Computed values

GGA-PBEsol run on diffusion of La along the fcc Rh Σ5 (210)[001] symmetric tilt GB (remark: the same calculation in r2SCAN missed its lab check) finished: Em of the substitutional La–Rh vacancy pair along [001] = 3.45 eV, Em of the substitutional La–Rh vacancy pair along [1-20] = 4.26 eV